Computed values

r2SCAN run on wurtzite GaN (space group P63mc), interstitial H next to interstitial N, charge 0, C1 symmetry, local vibrational mode: the 3rd highest of 8, a bend or wag of H across its bond to N finished: fraction of the mode's kinetic energy localized on the defect's H atom = 0.93, mode kinetic energy fraction on N at 1.02 Å from the defect's H = 0.04, polar angle θ of the displacement relative to c (defect H) = 49 degrees
transition-state theory on optB88-vdW//r²SCAN+rVV10 run on amorphous SiO2 with 4.1 OH per nm², reaction O-H* + Ru(cymene)(chd) → O-Ru(chd)(cymene·H)* (Ru(cymene)(chd) = (1,3-cyclohexadiene)(p-cymene)ruthenium) at a full inhibitor layer of acetic acid (bound by AcOH + OH* → C2H3O2* + H2O; 3.4 per nm²), less one molecule per cell,, 1.45 nm² cell, gas at 10 Pa (remark: not checked against measurements; an unconfirmed saddle; one patch of a glass that a learned potential made; the slab has a lower form; with estimated vibrations) finished: log10 of the forward rate constant from the adsorbed state (s⁻¹) at 250 °C = -4.2
RPBE//r²SCAN+rVV10 run on H/Si(110) at a coverage of one H on every top-layer Si atom, etch step (*Si)(*SiH)2SiF + HF(g) + HF(g) → (*Si)(*SiH)SiF2 + *SiH2 + HF(g) (HF breaking the Si-Si chain bond, with a second HF as the proton's relay), 1.25 nm² surface cell (remark: r2SCAN+rVV10 missed its lab check on barriers; a lower path may exist) finished: activation barrier relative to the adsorbed reactants = 2.29 eV, E(TS) − E(separated reactants) = 1.99 eV, Ea,rev (from adsorbed products) = 1.85 eV
optB88-vdW//rev-vdW-DF2 run on the reaction Ru(dmpd)2(g) + 3 CH3CH2OH(g) → Ru(s) + 3 CH3CHO(g) + 7 C2H4(g), dmpd: 2,4-dimethylpentadienyl (remark: this method missed its lab check, putting depositions too far uphill) finished: E_elec(products) − E_elec(reactants) = 4.78 eV, free energy change of the reaction at 200 °C, 1 bar of each gas = -0.85 eV, free energy change of the reaction at 300 °C, 1 bar of each gas = -1.88 eV, free energy change of the reaction at 400 °C, 1 bar of each gas = -2.90 eV